First-principles data

scalar-relativistic r²SCAN gives an isolated neutral Li–Li atom pair (lowest-energy spin-unrestricted solution found) an expectation value of S² (0.6 Å apart) of 2.00, an expectation value of S² (0.7 Å apart) of 2.00, an expectation value of S² (0.8 Å apart) of 2.00, an expectation value of S² (0.9 Å apart) of 2.00, an expectation value of S² (1 Å apart) of 2.00 and an expectation value of S² (1.1 Å apart) of 2.00.
rev-vdW-DF2//r²SCAN+rVV10 predicts that the reaction Hf* + 4 F* + 3 Hhfac(g) → Hf vacancy + HfF(hfac)3(g) + 3 HF(g) at a top Hf atom (originally bonded to already come out onto the surface, 6.3 Å from its site, and has 6 F) on HfO$_{2}$($\bar{1}$11) (monoclinic, fluorinated surface, 18.3 F/nm²) (1.31 nm² cell of a rebuilt version of the surface) (remark: r2SCAN+rVV10 missed its lab check on which materials etch; the surface has many rebuilt forms, and lower ones may exist; the surface is metastable, as it has a lower form) has an overall reaction energy per atom removed of 1.99 eV.
LAK on r²SCAN geometries gives an H atom (neighbours In at 1.73 Å (which has 5 O), Zn at 1.73 Å (3 O); nearest O at 2.23 and 2.53 Å) at an O vacancy holding one H (charge -1; as H on metal; the missing O was bonded to 3 In and 1 Zn; nearest metals In at 1.7 Å, Zn at 2.0 Å, Zn at 2.2 Å, Zn at 2.7 Å and Zn at 3.0 Å) in amorphous ternary oxide containing indium and zinc in a mole ratio of 1 to 3 (remark: such values missed their lab check, which had only other elements; a learned potential made the glass; it may ionize in a larger cell; metals trap two of the electrons, and in HSE06 such forms are almost never as stable as charge +1) a quadrupole coupling C_Q of ²H of 0.085 MHz and a field-gradient asymmetry η of 0.18.
r2SCAN meta-GGA predicts that an O atom (bonded to 1 Ga and 2 Zn; 3.67 Å from the defect) at interstitial H (charge -1; as a hydroxyl; nearest metals Zn at 2.4 Å, Zn at 2.5 Å, Zn at 2.6 Å, In at 3.1 Å and Ga at 3.3 Å) in a-InGaZnO$_{4}$ at a low density of 5.24 g/cm³ (remark: such values missed their lab check; a learned potential made the glass; metals trap two of the electrons, and in HSE06 such forms are almost never as stable as charge +1; includes a lasting rearrangement of the glass) has a quadrupole coupling C_Q of ¹⁷O of -4.31 MHz and a field-gradient asymmetry η of 0.56.